Computed values

Formula  Space group  Method  Result  expt.
BaIn2Te4  I422  HSE06  calculated band gap 1.52 eV  -
trigonal CsInBr3  P-3m1, #164  HSE06  calculated band gap 3.11 eV  -
monoclinic TiO  -  r2SCAN  density 4.96 g/cm³; energy above competing phases 56 meV/atom; cohesive energy 6.51 eV/atom; states at Fermi level 0.21 per eV per atom  density = 4.93 g/cm³ (α, monoclinic, theoretical density); TiO (phase not stated): cohesive energy = 1238.8 kJ/mol (standard enthalpy of atomisation at 298 K)
tetragonal Eu3Ta2O3N4  I4/mmm, #139  PBE  volume 14.0 Å³ per atom  -